Computed values

r²SCAN gives tetragonal Th2Se3 (P42/nmc) a net moment of 0.00 μB per atom.
r2SCAN+rVV10 predicts that orthorhombic CaPb2SnPo2Te2 (Pmmm) has a net moment of 0.00 μB per atom.
r2SCAN+rVV10 predicts that monoclinic CuGa2RhS5 (Cm) has a net moment of 0.00 μB per atom.
r²SCAN gives triclinic Ba2V2Se5 (P-1) (remark: the magnetic order is undecided) a net moment of 0.33 μB per atom.